First-principles data

| Crystal | experiment | Functional | Remark | Result |
|---|---|---|---|---|
| SbI3 (0001) with a Ge2As2Te5 (0001) overlayer | - | r²SCAN+rVV10 with HSE06 band edges | - | VBM of Ge2As2Te5 relative to SbI3 1.34 eV; CBM of Ge2As2Te5 relative to SbI3 -0.398 eV |
| GaSb (110) with an AlSb (110) overlayer | the interface of GaSb with AlSb: valence band offset = 0.4 eV (GaSb's edge is the higher, 300 K), conduction band offset = 0.49 eV (AlSb's edge is the higher) | r²SCAN+rVV10 with HSE06 band edges | - | VBM of AlSb relative to GaSb -0.490 eV; CBM of AlSb relative to GaSb 0.450 eV |
| YScO3 (001) with a CdCN2 (11-20) overlayer | - | r²SCAN+rVV10 with HSE06 band edges | - | VBM of CdCN2 relative to YScO3 0.637 eV; CBM of CdCN2 relative to YScO3 -2.07 eV |
| trigonal Pr2O3 (0001) with a HfSiO4 (100) overlayer | - | r²SCAN+rVV10 with HSE06 band edges | 4f levels left out | VBM of HfSiO4 relative to Pr2O3 -1.16 eV; CBM of HfSiO4 relative to Pr2O3 0.934 eV |
| Bi2O2Te (103) with an AgAlSe2 (101) overlayer | - | r²SCAN+rVV10 with HSE06 band edges | - | VBM of AgAlSe2 relative to Bi2O2Te -0.108 eV; CBM of AgAlSe2 relative to Bi2O2Te 2.00 eV |
| Sc2O2S (0001) with a SrO (100) overlayer | - | r²SCAN+rVV10 with HSE06 band edges | - | VBM of SrO relative to Sc2O2S -0.253 eV; CBM of SrO relative to Sc2O2S 1.28 eV |
| AlN (11-20) with a ZnPtF6 (01-12) overlayer | - | r²SCAN+rVV10 with HSE06 band edges | - | VBM of ZnPtF6 relative to AlN -1.53 eV; CBM of ZnPtF6 relative to AlN -2.90 eV |
| ZnTe (100) with a ScPdSb (100) overlayer, coincidence cell 2 | - | r²SCAN+rVV10 with HSE06 band edges | - | VBM of ScPdSb relative to ZnTe 1.16 eV; CBM of ScPdSb relative to ZnTe -0.475 eV |
| Bi2O3 (10-1) with a GaP (100) overlayer | - | r²SCAN+rVV10 with HSE06 band edges | - | VBM of GaP relative to Bi2O3 1.14 eV; CBM of GaP relative to Bi2O3 0.295 eV |
| LaAsTe (001) with a cubic ZnS (110) overlayer | - | r²SCAN+rVV10 with HSE06 band edges | - | VBM of ZnS relative to LaAsTe -2.07 eV; CBM of ZnS relative to LaAsTe 0.875 eV |
| GaAs (110) with a CaCN2 (11-20) overlayer | - | r²SCAN+rVV10 with HSE06 band edges | - | VBM of CaCN2 relative to GaAs -1.98 eV; CBM of CaCN2 relative to GaAs 1.57 eV |
| SrTiO3 (110) with a Lu2Ti2O7 (110) overlayer | - | r²SCAN+rVV10 with HSE06 band edges | - | VBM of Lu2Ti2O7 relative to SrTiO3 -0.472 eV; CBM of Lu2Ti2O7 relative to SrTiO3 0.464 eV |
| rhombohedral Al2O3 (01-12) with a PbI2 (0001) overlayer, coincidence cell 2 | - | r²SCAN+rVV10 with HSE06 band edges | - | VBM of PbI2 relative to Al2O3 1.65 eV; CBM of PbI2 relative to Al2O3 -4.34 eV |
| P3221 SiO2(10-10) on P42/mnm SnO2(100) | - | r²SCAN+rVV10 with HSE06 band edges | - | VBM of SiO2 relative to SnO2 -0.368 eV; CBM of SiO2 relative to SnO2 4.64 eV |
| R-3m KErTe2(0001) on P42/mnm TiO2(100), fit 2 | - | r²SCAN+rVV10 with HSE06 band edges | 4f levels left out | VBM of KErTe2 relative to TiO2 3.18 eV; CBM of KErTe2 relative to TiO2 1.46 eV |
| SiB3 (100) with a BaS (100) overlayer | - | r²SCAN+rVV10 with HSE06 band edges | - | VBM of BaS relative to SiB3 -1.43 eV; CBM of BaS relative to SiB3 -0.556 eV |